Compound	Symmetry	Method	Result
Sr3Sc2O6	I4/mmm, no. 139	HSE06 hybrid DFT	calculated energy gap 4.03 eV
MgZn4HgO6	C2, no. 5	HSE06 hybrid DFT	formation energy per atom -1.35 eV per atom